- bare copper(110), reaction MoCl5 → MoCl5* (between the inhibitors) at a full inhibitor layer of butanethiol (bound by BuSH → C4H9S* + ½ H2; 5.6 per nm²), less one molecule per cell,, simulation cell cross-section 1.08 nm²: optB88-vdW//r2SCAN+rVV10 (remark: not checked against measurements; the inhibitors move aside, over an unknown barrier; the top may be a constrained point on the way into the layer) transition-state energy (relative to the separated reactants) -0.99 eV
- bare W(110), reaction SiH2(NEt2)2 → SiH(NEt2)2* + H* (SiH2(NEt2)2 = bis(diethylamino)silane) at a full inhibitor layer of butanethiol (bound by BuSH → C4H9S* + ½ H2; 6.1 per nm²), less one molecule per cell,, 1.48 nm² cell: rev-vdW-DF2//r2SCAN+rVV10 (remark: not checked against measurements; the inhibitors move aside, over an unknown barrier; the reference layer relaxed to a lower form; the top may be a constrained point on the way into the layer) transition-state energy (relative to the separated reactants) 3.14 eV, shift of the transition-state energy by the inhibitor (inhibited less uninhibited surface, each at its best site) 6.55 eV
- TiN (100), bare, reaction [C2H5S]* + Ru(tmm)(CO)3 → [C2H5S]Ru(tmm)(CO)2* + CO (Ru(tmm)(CO)3 = tricarbonyl(trimethylenemethane)ruthenium) at a full inhibitor layer of diethyl sulfide (bound by Et2S → C2H5S* + C2H5*; 2.2 per nm²), simulation cell cross-section 1.78 nm²: optB88-vdW//r2SCAN+rVV10 (remark: not checked against measurements; a higher saddle may lie on the way; an unconfirmed saddle) transition-state energy (relative to the separated reactants) 0.66 eV, activation barrier (from the adsorbed state) 1.71 eV
- a-HfO2 slab with 6.7 surface OH per nm², reaction O-H* + Y(MeCp)3 → O-Y(MeCp)2* + MeCpH (Y(MeCp)3 = tris(methylcyclopentadienyl)yttrium) at a full inhibitor layer of aniline (bound by aniline + OH* → C6H6N* + H2O; 4.2 per nm²), less one molecule per cell,, simulation cell cross-section 1.19 nm²: optB88-vdW//r2SCAN+rVV10 (remark: not checked against measurements; a surface atom is drawn up, over an unknown barrier; an unconfirmed saddle; one patch of a glass that a learned potential made) transition-state energy (relative to the separated reactants) 1.03 eV, activation barrier (from the adsorbed state) 2.26 eV, shift of the transition-state energy by the inhibitor (inhibited less uninhibited surface, each at its best site) 2.17 eV
- bare ruthenium(0001), reaction Ru(acac)3 → Ru(acac)2* + acac* (Ru(acac)3 = tris(acetylacetonato)ruthenium) at a full inhibitor layer of butanethiol (bound by BuSH → C4H9S* + ½ H2; 5.7 per nm²), simulation cell cross-section 1.57 nm²: rev-vdW-DF2//r2SCAN+rVV10 (remark: not checked against measurements; a surface atom is drawn up, over an unknown barrier; from a constrained structure, not a true saddle) transition-state energy (relative to the separated reactants) 6.40 eV, activation barrier (from the adsorbed state) 7.10 eV, shift of the transition-state energy by the inhibitor (inhibited less uninhibited surface, each at its best site) 9.53 eV
- amorphous SiO2 with 4.1 OH per nm², reaction O-H* + Mo(NMe2)4 → O-Mo(NMe2)3* + HNMe2 (Mo(NMe2)4 = tetrakis(dimethylamido)molybdenum) at a full inhibitor layer of bis(dimethylamino)dimethylsilane (bound by SiMe2(NMe2)2 + H* → SiC4H12N* + C2H7N; 2.1 per nm²), less one molecule per cell,, 1.45 nm² cell: HSE06-D3(BJ)//r2SCAN+rVV10 (remark: not checked against measurements; one patch of a glass that a learned potential made; the reference layer relaxed to a lower form; the slab has a lower form) transition-state energy (relative to the separated reactants) -0.26 eV, activation barrier (from the adsorbed state) 0.58 eV, reaction energy (from the separated reactants to the adsorbed products) -1.09 eV, reaction energy (from the separated reactants to the separated products) -0.73 eV